Relaxed structures from a DFT study of N2H4 adsorbed on Mo(110) precovered with 1.8 CH2CHCHCH2 per nm²

They can include metastable forms and reference structures, such as a clean host or a free molecule. Learned potentials proposed many of the starting structures, and made any amorphous part.

A slab (C8H16Mo64N2), relaxed in rev-vdW-DF2 with the first 32 atoms held:
90
Lattice="10.9074 0 0 -3.6358 10.2836 0 0 0 22.5" pbc="T T F"
Mo 0 0 6
Mo 2.727 0 6
Mo 5.454 0 6
Mo 8.181 0 6
Mo -0.909 2.571 6
Mo 1.818 2.571 6
Mo 4.545 2.571 6
Mo 7.272 2.571 6
Mo -1.818 5.142 6
Mo 0.909 5.142 6
Mo 3.636 5.142 6
Mo 6.363 5.142 6
Mo -2.727 7.713 6
Mo 0 7.713 6
Mo 2.727 7.713 6
Mo 5.454 7.713 6
Mo 0.909 1.285 8.226
Mo 3.636 1.285 8.226
Mo 6.363 1.285 8.226
Mo 9.089 1.285 8.226
Mo 0 3.856 8.226
Mo 2.727 3.856 8.226
Mo 5.454 3.856 8.226
Mo 8.181 3.856 8.226
Mo -0.909 6.427 8.226
Mo 1.818 6.427 8.226
Mo 4.545 6.427 8.226
Mo 7.272 6.427 8.226
Mo -1.818 8.998 8.226
Mo 0.909 8.998 8.226
Mo 3.636 8.998 8.226
Mo 6.363 8.998 8.226
Mo 4.558 2.53 10.437
Mo 1.829 2.591 10.421
Mo -2.716 7.744 10.445
Mo 5.445 7.713 10.441
Mo 2.731 0.022 10.464
Mo 8.168 0.002 10.478
Mo -0.899 2.574 10.491
Mo 7.292 2.571 10.457
Mo 3.638 5.123 10.458
Mo 9.082 5.146 10.462
Mo 0.912 5.156 10.471
Mo 6.359 5.156 10.454
Mo -0.021 7.72 10.475
Mo 2.735 7.694 10.485
Mo -3.626 10.268 10.471
Mo 1.84 10.267 10.459
Mo 3.68 1.237 12.589
Mo 9.111 1.335 12.625
Mo 5.514 3.751 12.553
Mo -0.046 3.893 12.641
Mo 2.775 3.852 12.581
Mo 7.266 6.341 12.602
Mo -0.892 6.412 12.614
Mo 1.782 6.448 12.644
Mo 0.844 8.974 12.566
Mo 6.323 8.953 12.585
Mo 0.95 1.317 12.676
Mo 6.343 1.267 12.692
Mo 8.236 3.875 12.717
Mo 4.512 6.394 12.714
Mo 3.671 8.971 12.681
Mo -1.887 9.004 12.76
C 5.631 5.133 14.413
C 3.184 5.513 14.421
H 5.325 4.01 14.508
C -0.024 1.222 14.587
C 0.557 2.57 14.573
H 3.055 4.391 14.616
C 7.099 5.311 14.594
C 7.663 9 14.591
H 6.532 8.908 14.683
C 0.872 0.083 14.771
H 9.782 1.097 14.805
H -0.203 3.374 14.774
C 4.532 5.97 14.848
N 6.644 0.667 14.888
H 7.588 4.334 14.87
H 2.349 6.043 14.935
N 3.156 9.496 14.866
H 2.209 9.094 14.981
H 7.549 1.074 15.163
H 1.462 2.727 15.174
H -2.804 8.226 15.232
H 7.441 6.052 15.337
H 1.754 0.241 15.403
H 5.919 0.956 15.561
H 4.661 6.746 15.611
H 3.758 9.171 15.638

A slab (C8H16Mo64N2), relaxed in rev-vdW-DF2 with the first 32 atoms held:
90
Lattice="10.9074 0 0 -3.6358 10.2836 0 0 0 22.5" pbc="T T F"
Mo 0 0 6
Mo 2.727 0 6
Mo 5.454 0 6
Mo 8.181 0 6
Mo -0.909 2.571 6
Mo 1.818 2.571 6
Mo 4.545 2.571 6
Mo 7.272 2.571 6
Mo -1.818 5.142 6
Mo 0.909 5.142 6
Mo 3.636 5.142 6
Mo 6.363 5.142 6
Mo -2.727 7.713 6
Mo 0 7.713 6
Mo 2.727 7.713 6
Mo 5.454 7.713 6
Mo 0.909 1.285 8.226
Mo 3.636 1.285 8.226
Mo 6.363 1.285 8.226
Mo 9.089 1.285 8.226
Mo 0 3.856 8.226
Mo 2.727 3.856 8.226
Mo 5.454 3.856 8.226
Mo 8.181 3.856 8.226
Mo -0.909 6.427 8.226
Mo 1.818 6.427 8.226
Mo 4.545 6.427 8.226
Mo 7.272 6.427 8.226
Mo -1.818 8.998 8.226
Mo 0.909 8.998 8.226
Mo 3.636 8.998 8.226
Mo 6.363 8.998 8.226
Mo -0.001 0.016 10.441
Mo 4.569 2.59 10.442
Mo 0.925 5.154 10.44
Mo 5.454 0.013 10.468
Mo -0.89 2.588 10.466
Mo 1.831 2.575 10.482
Mo 7.289 2.558 10.468
Mo -1.805 5.134 10.482
Mo 3.622 5.141 10.45
Mo 6.369 5.138 10.481
Mo -0.003 7.717 10.46
Mo 2.691 7.709 10.46
Mo 5.432 7.707 10.455
Mo 8.146 7.714 10.466
Mo -0.9 10.268 10.464
Mo 4.564 10.28 10.455
Mo 0.893 1.244 12.634
Mo 9.062 1.222 12.634
Mo 5.517 3.848 12.588
Mo 2.662 3.878 12.627
Mo -0.874 6.417 12.554
Mo 1.805 6.419 12.598
Mo 4.555 6.424 12.627
Mo 7.302 6.427 12.633
Mo -1.845 8.975 12.594
Mo 3.521 9.008 12.568
Mo 3.655 1.311 12.679
Mo 6.414 1.326 12.667
Mo 0.023 3.821 12.68
Mo 8.135 3.908 12.695
Mo 6.328 8.948 12.71
Mo 0.821 9.024 12.757
C 5.966 7.389 14.42
C 4.785 9.57 14.436
H 3.818 8.923 14.53
C 8.146 0.736 14.635
C 2.671 1.224 14.589
C 3.258 2.575 14.567
H 4.974 6.85 14.641
C -0.535 9.009 14.608
H -1.66 8.911 14.713
C 3.584 0.094 14.774
H 1.578 1.092 14.833
H 2.504 3.387 14.759
H 7.054 0.902 14.854
N -0.64 3.685 14.873
N 8.828 3.947 14.877
H 6.775 6.805 14.92
C 5.938 8.806 14.852
H -0.519 2.669 15.011
H 8.699 4.957 15.04
H 4.159 2.744 15.172
H -0.086 8.234 15.241
H 4.456 0.261 15.417
H 8.701 1.22 15.464
H 8.345 3.403 15.606
H -0.157 4.205 15.619
H 6.661 9.189 15.579

A slab (C8H16Mo64N2), relaxed in rev-vdW-DF2 with the first 32 atoms held:
90
Lattice="10.9074 0 0 -3.6358 10.2836 0 0 0 22.5" pbc="T T F"
Mo 0 0 6
Mo 2.727 0 6
Mo 5.454 0 6
Mo 8.181 0 6
Mo -0.909 2.571 6
Mo 1.818 2.571 6
Mo 4.545 2.571 6
Mo 7.272 2.571 6
Mo -1.818 5.142 6
Mo 0.909 5.142 6
Mo 3.636 5.142 6
Mo 6.363 5.142 6
Mo -2.727 7.713 6
Mo 0 7.713 6
Mo 2.727 7.713 6
Mo 5.454 7.713 6
Mo 0.909 1.285 8.226
Mo 3.636 1.285 8.226
Mo 6.363 1.285 8.226
Mo 9.089 1.285 8.226
Mo 0 3.856 8.226
Mo 2.727 3.856 8.226
Mo 5.454 3.856 8.226
Mo 8.181 3.856 8.226
Mo -0.909 6.427 8.226
Mo 1.818 6.427 8.226
Mo 4.545 6.427 8.226
Mo 7.272 6.427 8.226
Mo -1.818 8.998 8.226
Mo 0.909 8.998 8.226
Mo 3.636 8.998 8.226
Mo 6.363 8.998 8.226
Mo 8.164 0.001 10.445
Mo -1.789 5.154 10.431
Mo 8.164 7.697 10.427
Mo 2.711 0.021 10.467
Mo -0.89 2.572 10.469
Mo 1.815 2.563 10.464
Mo 4.551 2.593 10.461
Mo 7.291 2.575 10.462
Mo 0.926 5.134 10.463
Mo 3.64 5.148 10.489
Mo 6.374 5.144 10.488
Mo -0.006 7.719 10.479
Mo 2.709 7.722 10.456
Mo 5.437 7.727 10.46
Mo 1.79 10.273 10.454
Mo 7.257 10.28 10.478
Mo 3.622 1.327 12.619
Mo 6.274 1.311 12.552
Mo -0.037 3.832 12.566
Mo 8.153 3.845 12.643
Mo 2.788 3.892 12.646
Mo -0.855 6.371 12.62
Mo 4.621 6.461 12.584
Mo 7.248 6.483 12.581
Mo 0.904 8.978 12.647
Mo 6.335 9.021 12.603
Mo 9.068 1.258 12.726
Mo 5.486 3.945 12.722
Mo 1.774 6.492 12.684
Mo -1.835 8.983 12.661
Mo 3.659 9.018 12.65
Mo 0.967 1.304 12.751
C 7.506 1.892 14.432
H 6.549 1.232 14.519
C -1.565 7.633 14.524
C 5.062 10.002 14.459
C 2.255 1.195 14.634
C 7.188 3.337 14.605
C -0.971 8.98 14.633
H 3.382 1.261 14.749
H -0.816 6.817 14.739
H 4.053 9.477 14.659
N 2.334 4.466 14.842
N 2.309 5.922 14.839
C -1.883 10.112 14.779
C 8.662 1.143 14.87
H 6.106 3.482 14.88
H 0.101 9.091 14.932
H 1.36 4.158 14.999
H 3.284 6.239 14.971
H 5.833 9.411 14.993
H -2.491 7.448 15.092
H 1.815 1.94 15.311
H 7.787 3.911 15.332
H -2.785 9.954 15.383
H 9.367 1.537 15.609
H 2.944 4.102 15.59
H 1.727 6.294 15.605

A slab (C8H16Mo64N2), relaxed in rev-vdW-DF2 with the first 32 atoms held:
90
Lattice="10.9074 0 0 -3.6358 10.2836 0 0 0 22.5" pbc="T T F"
Mo 0 0 6
Mo 2.727 0 6
Mo 5.454 0 6
Mo 8.181 0 6
Mo -0.909 2.571 6
Mo 1.818 2.571 6
Mo 4.545 2.571 6
Mo 7.272 2.571 6
Mo -1.818 5.142 6
Mo 0.909 5.142 6
Mo 3.636 5.142 6
Mo 6.363 5.142 6
Mo -2.727 7.713 6
Mo 0 7.713 6
Mo 2.727 7.713 6
Mo 5.454 7.713 6
Mo 0.909 1.285 8.226
Mo 3.636 1.285 8.226
Mo 6.363 1.285 8.226
Mo 9.089 1.285 8.226
Mo 0 3.856 8.226
Mo 2.727 3.856 8.226
Mo 5.454 3.856 8.226
Mo 8.181 3.856 8.226
Mo -0.909 6.427 8.226
Mo 1.818 6.427 8.226
Mo 4.545 6.427 8.226
Mo 7.272 6.427 8.226
Mo -1.818 8.998 8.226
Mo 0.909 8.998 8.226
Mo 3.636 8.998 8.226
Mo 6.363 8.998 8.226
Mo 2.743 0.024 10.428
Mo 9.989 2.569 10.438
Mo 2.736 7.701 10.438
Mo 1.797 2.589 10.458
Mo 4.546 2.551 10.475
Mo 7.261 2.586 10.47
Mo -1.81 5.132 10.461
Mo 0.898 5.143 10.481
Mo 6.337 5.132 10.463
Mo 3.636 5.152 10.472
Mo -2.719 7.691 10.462
Mo 0.014 7.723 10.464
Mo 5.439 7.728 10.46
Mo -3.622 10.28 10.471
Mo 1.85 10.269 10.463
Mo 4.539 10.282 10.481
Mo 3.674 1.209 12.544
Mo 0.85 1.286 12.606
Mo 9.129 1.314 12.582
Mo 8.22 3.83 12.593
Mo -0.037 3.888 12.643
Mo 1.747 6.406 12.642
Mo 4.505 6.421 12.645
Mo 7.259 6.415 12.554
Mo 0.945 8.928 12.568
Mo 6.366 9.015 12.64
Mo 6.342 1.308 12.693
Mo 2.73 3.776 12.673
Mo 5.467 3.899 12.699
Mo -1.817 9.032 12.675
Mo 3.662 8.956 12.69
Mo -1.015 6.482 12.765
C 1.59 4.724 14.423
C 1.464 0.02 14.561
C 4.833 5.047 14.63
C 8.546 6.449 14.6
C -2.754 8.951 14.598
H 1.746 5.811 14.717
H 7.418 6.408 14.68
H 0.691 0.813 14.759
H 0.554 4.428 14.751
H 4.286 6.029 14.753
C -1.845 7.809 14.758
N 6.499 0.635 14.884
C 2.575 3.764 14.918
C 3.989 3.884 14.877
H 7.067 8.831 14.865
N 3.561 9.634 14.879
H 5.498 0.433 15.033
H 4.569 9.836 14.994
H 2.371 0.196 15.157
H 5.749 5.074 15.236
H 4.508 3.018 15.303
H -1.956 5.666 15.253
H 2.181 2.844 15.357
H -0.963 7.959 15.392
H 6.859 1.259 15.62
H 3.226 9.016 15.631

A slab (C8H16Mo64N2), relaxed in rev-vdW-DF2 with the first 32 atoms held:
90
Lattice="10.9074 0 0 -3.6358 10.2836 0 0 0 22.5" pbc="T T F"
Mo 0 0 6
Mo 2.727 0 6
Mo 5.454 0 6
Mo 8.181 0 6
Mo -0.909 2.571 6
Mo 1.818 2.571 6
Mo 4.545 2.571 6
Mo 7.272 2.571 6
Mo -1.818 5.142 6
Mo 0.909 5.142 6
Mo 3.636 5.142 6
Mo 6.363 5.142 6
Mo -2.727 7.713 6
Mo 0 7.713 6
Mo 2.727 7.713 6
Mo 5.454 7.713 6
Mo 0.909 1.285 8.226
Mo 3.636 1.285 8.226
Mo 6.363 1.285 8.226
Mo 9.089 1.285 8.226
Mo 0 3.856 8.226
Mo 2.727 3.856 8.226
Mo 5.454 3.856 8.226
Mo 8.181 3.856 8.226
Mo -0.909 6.427 8.226
Mo 1.818 6.427 8.226
Mo 4.545 6.427 8.226
Mo 7.272 6.427 8.226
Mo -1.818 8.998 8.226
Mo 0.909 8.998 8.226
Mo 3.636 8.998 8.226
Mo 6.363 8.998 8.226
Mo 8.206 0.02 10.44
Mo 7.254 2.571 10.44
Mo -0.874 10.278 10.437
Mo 5.47 0 10.48
Mo 1.826 2.563 10.471
Mo 4.535 2.583 10.461
Mo 9.992 2.576 10.474
Mo 0.886 5.136 10.48
Mo 6.326 5.143 10.455
Mo 9.069 5.139 10.456
Mo 3.628 5.155 10.459
Mo -2.706 7.712 10.46
Mo 0.006 7.726 10.458
Mo 2.733 7.698 10.472
Mo 5.452 7.728 10.466
Mo -3.613 10.271 10.47
Mo 0.857 1.284 12.561
Mo 6.312 1.33 12.627
Mo 9.125 1.283 12.589
Mo 0.018 3.827 12.644
Mo 2.696 3.831 12.644
Mo 5.471 3.87 12.555
Mo 8.202 3.855 12.632
Mo 1.806 6.402 12.611
Mo 7.162 6.443 12.569
Mo 3.668 1.221 12.666
Mo -0.944 6.38 12.711
Mo -1.843 8.967 12.665
Mo 0.895 8.999 12.652
Mo 3.66 9.031 12.676
Mo 6.427 9.038 12.674
Mo 4.463 6.453 12.757
C -1.311 4.808 14.426
C 8.417 6.992 14.444
H 7.455 6.342 14.535
C 6.936 0.054 14.553
H 8.598 4.28 14.647
C 3.135 6.495 14.631
C -2.782 8.438 14.641
C 2.703 8.992 14.604
H 6.186 0.872 14.747
H 2.008 6.403 14.738
N 3.132 1.78 14.831
N 3.15 3.237 14.84
C 3.613 7.865 14.79
H -0.513 4.216 14.933
C -1.333 6.228 14.853
H 7.05 8.604 14.909
H 1.613 8.873 14.86
H 2.148 1.496 14.967
H 4.136 3.512 14.991
H 7.842 0.225 15.152
H 3.593 5.75 15.294
H 4.496 8.035 15.417
H -2.176 8.978 15.39
H 3.702 1.391 15.598
H 2.562 3.613 15.6
H -0.61 6.611 15.58
